Calculated properties

| Formula | Symmetry | System | Theory | Remark | Result |
|---|---|---|---|---|---|
| amorphous In-Ga-Zn oxide (In:Ga:Zn = 3:1:2) | - | Ga atom (neighbours O at 1.80, 1.89 and 1.90 Å; H at 1.60 Å; nearest metal Zn at 3.05 Å; 1.6 Å from the defect) at an O vacancy holding one H (charge -1; as H on metal; the missing O was bonded to 3 In and 1 Ga; nearest metals In at 2.0 Å, Ga at 2.1 Å, In at 2.2 Å, In at 2.2 Å and Zn at 3.3 Å) | DFT-r2SCAN | such values missed their lab check; a learned potential made the glass; it may ionize in a larger cell; metals trap two of the electrons, and in HSE06 such forms are almost never as stable as charge +1 | C_Q(⁷¹Ga) 26.5 MHz; quadrupolar asymmetry parameter η_Q 0.71 |
| amorphous In-Zn oxide (In:Zn = 1:1) | - | Zn atom (bonded to 6 O; to 5 O without the defect; 3.63 Å from the defect) at an O vacancy with one H 3.4 Å away (charge -1; as H on metal; the missing O was bonded to 3 In and 1 Zn; the metals nearest to the vacant site are Zn at 1.6 Å, In at 1.9 Å, In at 1.9 Å, In at 2.8 Å and In at 3.4 Å) | LAK on r2SCAN geometries | such values missed their lab check; a learned potential made the glass; it may ionize in a larger cell; metals trap two of the electrons, and in HSE06 such forms are almost never as stable as charge +1 | zinc-67 quadrupolar coupling C_Q 24.4 MHz |
| amorphous InGaZnO₄ capped with amorphous SiO₂ (model no. 2) | - | Si atom (bonded to 4 O at 1.60 to 1.80 Å; 3.3 Å from the defect's centre; 1.6 Å into the amorphous SiO2 from the interface) at an O vacancy with added H (charge +3; 0.3 Å into the amorphous InGaZnO4 from the interface) in a stack | PBEsol ΔSCF on HSE06 geometries | atoms' shifts narrowly missed their lab check; one small model of the interface; includes a wider rearrangement of the stack; atoms move off their sites; the passivant doesn't stay bonded at the defect; the frozen core made Si's shifts 12% too large in test molecules | silicon 2p binding energy minus its average over the interior of the amorphous SiO₂ lacking the defect 0.87 eV; initial-state part of ΔE_B(Si 2p) w.r.t. the mean E_B of interior sites in amorphous SiO₂ with the defect absent 1.17 eV; final-state relaxation component of the silicon 2p photoemission shift from the average line inside the amorphous SiO₂ before the defect is introduced -0.30 eV |
| zinc-blende GaP | F4̄3m, no. 216 | titanium atom occupying a gallium lattice site (Ti_Ga), charge 0, spin 1/2, about D2 symmetry, nucleus: Ti with 4 P at 2.42 to 2.43 Å, part of the defect and with the most spin | DFT-HSE06 | - | local spin population from Voronoi analysis 0.942 electrons; s-orbital spin population in the atom's PAW sphere 0.009 electrons; integrated p spin density inside the atomic PAW sphere 0.005 electrons; d-projected spin magnetization within the atom's PAW sphere 0.818 electrons |
| post-reactive complex for MoF₅ + AlH(CH₃)₂ → MoHF₄ + Al(CH₃)₂F (ligand exchange, gas phase) | - | spin multiplicity 2 | PBE0-D3(BJ)//ωB97X-D3(BJ) (ωB97X-V for some structures) | not checked against measurements | H_rel (298 K, separated reactants as zero) -219.0 kJ/mol |
| bare GaAs(110) | - | O atom (bonded to Ga and As of the surface) of adsorbed atomic O, coverage 0.74 per nm² | r2SCAN ΔSCF on r2SCAN+rVV10 geometries | not checked against measurements; a bond of the surface opens | O 1s binding energy shift relative to O bonded to 2 H in gas-phase H₂O -5.11 eV; O 1s XPS shift due to initial-state effects, relative to O with 2 bonded H neighbors in H₂O vapor -0.09 eV; screening contribution to the O 1s binding energy shift with respect to O bound to 2 H atoms in gaseous H₂O -5.02 eV |
| SiH₃CH₃ on CH₃-covered C54 TiSi₂(111) (Si-terminated, initially 10.3 CH₃/nm²) | - | supercell area of 1.36 nm² | RPBE//rev-vdW-DF2 | the same calculation in rev-vdW-DF2 missed its lab check on clean surfaces; the surface itself rearranges; the layer rearranges into a lower form than its reference; the layer has a lower arrangement that the search missed; may include a further rebuilding of the surface; it binds differently on the clean surface | shift in adsorption energy vs. the clean surface (positive if weaker) -0.05 eV |
| F-43m ZnSe with [I_Se] = 1.4×10²¹ cm⁻³ (6.25% of Se sites) | - | regularly spaced neutral dopants, constrained to the pristine r2SCAN cell, no SO coupling | TASK on r2SCAN geometries | not checked against measurements | rms electron–defect scattering matrix element of the dopant multiplied by supercell volume Ω, for q = 1.11 Å⁻¹ at 1.25 eV from the conduction band edge 33 eV Å³ |
| a (110) superlattice of perovskite SrTiO3 and SrHfO3 | - | 2 and 2 cation planes in turn, stress-free, space group Pc | r2SCAN+rVV10 | not checked against measurements | effective co-ordination number of titanium 5.5; max. Ti displacement from ideal site 0.15 angstrom; average bond length at the Hf sites 2.061 angstrom; shortest bond distance involving hafnium 2.043 angstrom; effective co-ordination number of hafnium 6; max. Hf displacement from ideal site 0.05 angstrom |
| zinc-blende CdTe | - | erbium atom occupying a cadmium lattice site (Er_Cd) | DD-RSH-CAM + a hydrogenic model with r2SCAN's band mass | spin-orbit coupling matters here, and is left out; this method missed its lab check; 4f levels left out | E(0/+) - E_VBM 1.95 eV; E_CBM - E(0/+) 0.01 eV |
| α-cristobalite SiO₂(101) at a hydroxyl coverage of 4.9 nm⁻² (one OH per silanol Si) | - | reaction O-H* + BCl3 + NMe3 → O-BCl2* + NMe3·HCl (first ligand exchange), cell area 1.63 nm² | r2SCAN+rVV10 | other bonds change too | ZPVE correction to ΔE‡ referenced to the adsorbed reactants -0.10 eV; zero-point vibrational energy (ZPVE) correction to the transition state energy with respect to the isolated reactants 0.07 eV; zero-point contribution to the reaction energy, with reactants and products each at infinite separation 0.04 eV |
| SiH₂Cl₂(ads) → SiHCl₂(ads) + H(ads) on Si-terminated CoSi₂(111), iPr-amd-precovered at 1.3 nm⁻² | - | 1.49 nm² cell, iPr-amd: N,N'-diisopropylacetamidinate | r2SCAN+rVV10//rev-vdW-DF2 | not checked against measurements | reaction energy with each species adsorbed separately -1.52 eV |
| Si at the fcc Cu Σ13(510)[001] STGB | - | taking the place of copper atoms, 1.02 solute atoms per square nanometre | r2SCAN + Landauer transport | this method missed its lab check on pure metals' clean boundaries; may not be converged | added area-specific resistance vs. the undoped boundary 0.050 fΩ m²; resistance-area product 0.162 fΩ m²; mean electron reflection probability 15.5 %; Landauer–Büttiker conductance per unit area 0.9543 ×10¹⁵ S/m² |
| amorphous In-Ga-Zn-O (In:Ga:Zn = 2:3:1) | - | O atom (of a hydroxyl; neighbours Ga at 2.02 Å (which has 5 O), Ga at 2.04 Å (6 O), Ga at 2.23 Å (5 O); H at 0.969 Å; 0.97 Å from the defect) at interstitial H (charge -1; as a hydroxyl; nearest metals Ga at 2.4 Å, Ga at 2.5 Å, In at 2.6 Å, Ga at 2.7 Å and In at 2.9 Å) | r2SCAN ΔSCF | a learned potential made the glass; it may ionize in a larger cell; metals trap two of the electrons, and in HSE06 such forms are almost never as stable as charge +1; without the cell's charged background, about 0.2 eV higher per unit of positive charge | O 1s core-level shift (CLS) from the mean O binding energy in the pristine film 1.35 eV |
| substitutional Si on the W site in amorphous WSi₂ | - | average over sites | DFT-r2SCAN | not checked against measurements; a learned potential made the glass; some hops differ from the host atom's; only 2 sites gave a value; sites were chosen for an easy hop of the host's atom | binding energy to a neighboring W vacancy (positive = attractive) 0.15 eV; vacancy-assisted diffusion activation energy measured from the W self-diffusion value (difference of migration barriers, less the binding to the vacancy) -1.08 eV |
| Ga7AlAs8 | F-43m | Sr on Ga's site, an ordered alloy, on the 24g site with 4 As neighbours at a mean 2.46 Å, with the pure elements as reservoirs | DFT-HSE06 | not checked against measurements | ΔH_f (E_F = E_VBM + E_g/2) 1.29 eV; lowest-formation-energy charge state at midgap -1 e; E_f(q = 0, E_F = E_VBM) 1.64 eV; E_f(q = -1, E_F = E_VBM) 2.04 eV |
| MgZnO2 | Pmc21 | Cr on Mg's site, an ordered alloy | DFT-r2SCAN | - | local magnetic moment on the Cr atom in charge state +1, within its PAW sphere 2.56 μB; local magnetic moment on the Cr atom in charge state 0, within its PAW sphere 3.27 μB |
| rutile SnO2 | P42/mnm | Ga on Sn's site, net spin 1 μB at charge 0 and 0 μB at charge -1 | HSE06 + one-dimensional multiphonon theory | the carrier changes its orbital on the way; other routes probably dominate; such values missed their lab check badly, and real capture can be far faster | direct NMP electron capture cross section, 300 K, charge state 0 1.5e-21 cm²; direct NMP electron capture cross section, 150 K, charge state 0 4.2e-22 cm²; direct NMP electron capture cross section, 450 K, charge state 0 3.7e-21 cm²; direct multiphonon electron capture coefficient at 300 K for the defect in charge state 0 3.7e-14 cm³/s; E_a of the electron capture cross section around 300 K, defect initially in charge state 0 0.06 eV |
| C | P6₃/mmc, no. 194 | graphitic phase, sheared on the (101̄0) plane in the [1̄21̄0] direction, remaining stresses zero | rev-vdW-DF2 | not checked against measurements; in r2SCAN+rVV10 an instability sets in before the peak | engineering shear strain γ at the ideal shear strength 31.5 % |
| wurtzite AlN | P6₃mc, no. 186 | magnesium atom occupying an aluminum lattice site adjacent to a silicon atom occupying an aluminum lattice site (Mg_Al–Si_Al), charge +1, spin 1/2, about C1 symmetry, nucleus: Al with 4 N at 1.87 to 1.91 Å, 1.91 Å from the atom with the most spin | DFT-HSE06 | - | aluminum-27 nuclear quadrupole coupling eQV_zz/h 5.84 MHz; electric field gradient asymmetry parameter 0.45; local spin population from Voronoi analysis -0.004 electrons; s-orbital spin population in the atom's PAW sphere -0.003 electrons; integrated p spin density inside the atomic PAW sphere -0.005 electrons; d-projected spin magnetization within the atom's PAW sphere 0.003 electrons |
| hexafluorobutadiene adsorbed on hydroxylated wurtzite ZnO(0001), with 5.6 bridging OH per nm² | - | associative (non-dissociative) adsorption at 0.92 nm⁻² | r2SCAN+rVV10 | the slab has an unscreened polarization field; a bond of the surface opens | adsorption-induced deformation energy of the surface 3.08 eV; adsorbate preparation energy 3.71 eV; interaction energy (E_int) of the distorted fragments, adsorbate and surface -9.39 eV; non-local dispersion part of the adsorption energy -0.46 eV |
| amorphous HfO2 between Ti3AlC(001) electrodes | - | added O atom (bonded to 1 Al at 1.84 Å and 4 Ti at 2.03 to 2.08 Å; 4.0 Å into the electrode from the electrode's outer plane) at interstitial O (4.0 Å into the electrode from the electrode's outer plane) in a stack | r2SCAN ΔSCF | atoms' shifts narrowly missed their lab check; one small model of the interface; the stack's own moments are left out; the shift's zero is unsure by a few tenths of an eV; includes this model's interface dipole | shift in the oxygen 1s core-electron binding energy from its mean between 3 and 5.5 Å from the metal in defect-free amorphous HfO₂ 0.20 eV |
| 3C-SiC | F4̄3m, no. 216 | carbon-on-silicon antisite adjacent to a carbon-on-silicon antisite (C_Si–C_Si), 3C polytype, charge +1, Cs symmetry, local vibrational mode: the 3rd highest of 5, mostly of atoms other than the defect's C and C, in a phonon gap | HSE06 at r2SCAN's lattice | its lab check passed, but had no case like this | ω_harm 721 cm-1 |
| bare β-Mo2N(001) | - | etch step *NH + HCl(g) → Cl (on 2 Mo) + *NH-H (HCl splitting its H-Cl bond; once the site has reacted with 1 HCl), 1.44 nm² cell | r2SCAN+rVV10 | r2SCAN+rVV10's magnetism here may be an artefact; the saddle covers only a later part of the step; the surface is metastable, as it has a lower form | ZPE correction to the activation energy (from the start of the reaction path) 0.01 eV; ΔZPE‡ (separated reactants → TS) -0.01 eV |